First-principles data

formula; system; method; remark; zero-field splitting D (spin-spin part only) [MHz]; size of the zero-field splitting E (spin-spin part only) [MHz]
Si-I; Sn at a substitutional site complexed with a monovacancy, charge state 0, total spin 1, approximate point group D3d; DD-PBE0 on HSE06 geometries; "such values missed their lab check; the ground state is unsure; not corrected for spin contamination"; 188; 0.00